| Compound | System | Method | Remark | Result |
|---|---|---|---|---|
| OH/NH-terminated β-Si3N4(0001) (6.0 OH/nm², 6.0 NH/nm²) | etch step (*N)2(*NH)Si(OH) + HCl(g) → (*N)(*NH)SiCl(OH) + *NH (HCl breaking the Si-N back bond (to *N)), simulation box with 1.50 nm² in-plane area | HSE06-D3(BJ)//r2SCAN+rVV10 | not checked against measurements; the surface is metastable, as it has a lower form | energy of adsorption before reaction (negative = favourable) -0.36 eV; reaction energy from separated reactants to product 0.45 eV |
| fluorinated wurtzite ZnO(10-10) with 11.9 F/nm² | ligand transfer F* + Si(CH3)3(NMe2) → NMe2* + SiF(CH3)3, which hands NMe2 to a top Zn atom (originally bonded to 4 F and 1 O), periodic surface cell, 1.34 nm² in area | r2SCAN+rVV10 | not checked against measurements; the surface is metastable, as it has a lower form | adsorption energy of the reactant in the initial state, negative when bound -1.62 eV; energy of reaction between the separated reactants and the separated products -1.03 eV; overall reaction energy for the lowest-energy surface structure found, separated reactants to separated products -1.17 eV |
| otherwise Cl-covered Si(001) with a (2×1) reconstruction | reaction Si2H6(g) → SiH3* + SiH3* (dissociative adsorption) at the two atoms of one dimer (bare Si and bare Si), slab model with a 2.36 nm² lateral cell | HSE06-D3(BJ)//r2SCAN+rVV10 | not checked against measurements | ΔE_ads before reaction (negative if bound) -0.84 eV; reaction energy relative to the separated reactants -2.88 eV |
| adsorbate-free monoclinic HfO2(-111) | reaction HfCl4 → HfCl3* + Cl* (dissociative adsorption), slab model with a 1.31 nm² lateral cell | rev-vdW-DF2//r2SCAN+rVV10 | not checked against measurements | ΔE_ads before reaction (negative if bound) -2.89 eV; reaction energy relative to the separated reactants -2.57 eV |
| SiO2 (amorphous, OH surface density 4.1/nm²) | etch step (*O)2Si(OH)2 + H2O(g) → (*O)Si(OH)3 + *OH (H2O breaking the Si-O back bond; once the site has reacted with 1 H2O), Si site with initial Si-O bond lengths of 1.61, 1.63, 1.63 and 1.63 Å, cleavage of the 1.63 Å bond, 1.45 nm² surface cell | rev-vdW-DF2//r2SCAN+rVV10 | not checked against measurements; one patch of a glass that a learned potential made; one site of one small amorphous model; the surface is metastable, as it has a lower form | energy of adsorption before reaction (negative = favourable) -0.73 eV; reaction energy from separated reactants to product -0.22 eV; ΔE_r for the best of the sites examined (separated reactants to product) -0.39 eV |
| otherwise H-covered AlN(0001) | reaction Ga(CH3)3(g) + NH2* → NH(Ga(CH3)2)* + CH4(g) (exchange with a surface group; the two bonds swap partners) at a surface Al atom, H on three top atoms in four, a neighbouring Al bears H, 1.00 nm² cell | rev-vdW-DF2//r2SCAN+rVV10 | not checked against measurements; the surface rearranged as it relaxed | ΔE_ads before reaction (negative if bound) -0.45 eV; E(separated products) − E(separated reactants) -1.22 eV; E_rxn with the gaseous product still adsorbed, relative to the separated reactants -1.64 eV; desorption energy of the gaseous product 0.42 eV |
| hydroxylated monoclinic ZrO2(-111) with 4.5 bridging OH/nm² | reaction O-Zr(NMe2)3* + H2O → O-Zr(NMe2)2(OH)* + HNMe2 (co-reactant's ligand exchange; following O-H* + Zr(NMe2)4 → O-Zr(NMe2)3* + HNMe2; the grafted Zr is bonded to two O of the surface), slab model with a 1.33 nm² lateral cell | ωB97M-V//r2SCAN+rVV10 | not checked against measurements | ΔE_ads before reaction (negative if bound) -1.25 eV; E(separated products) − E(separated reactants) -0.72 eV; reaction energy at the most stable site found, from separated reactants to separated products -0.81 eV; E_rxn with the gaseous product still adsorbed, relative to the separated reactants -1.00 eV; desorption energy of the gaseous product 0.27 eV |
| bare Ge(001)-(2×1) surface, biaxial strain −1.5% | reaction BH3(g) → BH2* + H* (dissociative adsorption) at the two atoms of one dimer (bare Ge and bare Ge), slab model with a 2.48 nm² lateral cell | RPBE//r2SCAN+rVV10 | not checked against measurements | ΔE_ads before reaction (negative if bound) -0.85 eV |
| clean anatase TiO2 (101) slab | ligand transfer O* + SOCl2 → O-SOCl* + Cl*, which hands Cl to a top Ti atom (originally bonded to 5 O), periodic surface cell, 1.55 nm² in area | r2SCAN+rVV10 | not checked against measurements | adsorption energy of the reactant in the initial state, negative when bound -0.82 eV; reaction energy from the separated reactants to the product -1.35 eV; E_rxn at the lowest-energy site found, separated reactants → product -2.00 eV |
| bare (0001) face of alpha-phase Al2O3 | ligand transfer O* + MoF6 → O-MoF5* + F*, which hands F to a top Al atom (originally bonded to 3 O), periodic surface cell, 1.37 nm² in area | RPBE//r2SCAN+rVV10 | not checked against measurements | adsorption energy of the reactant in the initial state, negative when bound -1.14 eV |
| otherwise H-covered Si(110) | reaction PH3(g) → PH2* + H* (dissociative adsorption; PH2 goes to the Si atom and H to the Ge atom) at two bonded surface atoms (bare Si and bare Ge), 1.25 nm² cell | rev-vdW-DF2//r2SCAN+rVV10 | not checked against measurements | ΔE_ads before reaction (negative if bound) -0.95 eV; reaction energy relative to the separated reactants -1.71 eV |
| otherwise H-covered Si(001)-2×1, with one Ga atom just under the site | reaction Ge2H6(g) → GeH3* + GeH3* (dissociative adsorption) at the two atoms of one dimer (bare Si and bare Si), 2.36 nm² cell | HSE06-D3(BJ)//r2SCAN+rVV10 | not checked against measurements | ΔE_ads before reaction (negative if bound) -0.60 eV; energy of reaction from isolated reactants to product, at the best site identified -2.03 eV |
| 4H-SiC(0001), with one H on each top Si atom | reaction Si-H* + Si2Cl6 → Si-Si(SiCl3)Cl2* + HCl (ligand exchange on a hydrogen-ended surface; SiCl3 = trichlorosilyl), simulation box cross-sectional area: 0.98 nm2 | rev-vdW-DF2//r2SCAN+rVV10 | not checked against measurements; on the hexagonally stacked one of this polytype's two terraces | pre-reaction adsorption energy (negative = energetically favorable) -0.40 eV; net energy change from isolated reactants to isolated products 1.01 eV; net energy change for adsorption plus surface reaction, starting from separated reactants and excluding product desorption 0.80 eV; desorption energy of the gas-phase product 0.21 eV |
| hydroxylated bixbyite In2O3(111), with 3.4 bridging OH per nm² | reaction O-H* + SnMe4 → O-SnMe3* + CH4 (first ligand exchange), 1.78 nm² cell | RPBE//r2SCAN+rVV10 | not checked against measurements | ΔE_ads before reaction (negative if bound) 0.37 eV; E(separated products) − E(separated reactants) 0.00 eV; reaction energy at the most stable site found, from separated reactants to separated products -0.42 eV; E_rxn with the gaseous product still adsorbed, relative to the separated reactants 0.28 eV; desorption energy of the gaseous product -0.28 eV |
| bare GaN(10-10) surface | reaction GaCl3(g) → GaCl2* + Cl* (dissociative adsorption; GaCl2 goes to the N atom and Cl to the Ga atom) at two bonded surface atoms (bare Ga and bare N), slab model with a 1.32 nm² lateral cell | RPBE//r2SCAN+rVV10 | not checked against measurements | ΔE_ads before reaction (negative if bound) -1.78 eV |
| H-covered InN(0001)-(2×2) surface with N adatoms | reaction H(g) + H* → H2(g) (abstraction by a radical) at a surface N adatom, slab model with a 1.30 nm² lateral cell | HSE06-D3(BJ)//r2SCAN+rVV10 | not checked against measurements | ΔE_ads before reaction (negative if bound) 0.02 eV; E(separated products) − E(separated reactants) 0.33 eV; E_rxn with the gaseous product still adsorbed, relative to the separated reactants 0.26 eV; desorption energy of the gaseous product 0.07 eV |
| bare MgO(100) | ligand transfer O* + SF4 → O-SF3* + F*, which hands F to a top Mg atom (originally bonded to 5 O), 1.41 nm² cell | r2SCAN+rVV10 | not checked against measurements | adsorption energy of the reactant in the initial state, negative when bound -1.45 eV; reaction energy from the separated reactants to the product -0.95 eV; E_rxn at the lowest-energy site found, separated reactants → product -1.14 eV |
| bare C54-TiSi2(001) | etch step NF3(g) → 3 F (each on 1 Ti) + N (on 2 Si and 1 Ti) (NF3 breaking its N-F bond), periodic surface cell, 1.57 nm² in area | RPBE//r2SCAN+rVV10 | not checked against measurements; the surface is metastable, as it has a lower form | adsorption energy of the reactant in the initial state, negative when bound 0.08 eV |
| clean Ru(0001) surface | etch step O2(g) → 2 O (each on 3 Ru) (O2 breaking its O-O bond), periodic surface cell, 1.01 nm² in area | r2SCAN+rVV10 | not checked against measurements | adsorption energy of the reactant in the initial state, negative when bound -2.28 eV; reaction energy from the separated reactants to the product -5.82 eV |
| bare Co(0001) | reaction HfCl4 → HfCl3* + Cl* (dissociative adsorption), 0.84 nm² cell | rev-vdW-DF2//r2SCAN+rVV10 | not checked against measurements | ΔE_ads before reaction (negative if bound) -1.85 eV; reaction energy relative to the separated reactants -1.85 eV |
| clean AlAs(110) | reaction Zn(CH3)2(g) → ZnCH3* + CH3* (dissociative adsorption; ZnCH3 goes to the As atom and CH3 to the Al atom) at two bonded surface atoms (bare Al and bare As), 1.36 nm² cell | rev-vdW-DF2//r2SCAN+rVV10 | not checked against measurements | ΔE_ads before reaction (negative if bound) -1.00 eV; reaction energy relative to the separated reactants -1.30 eV |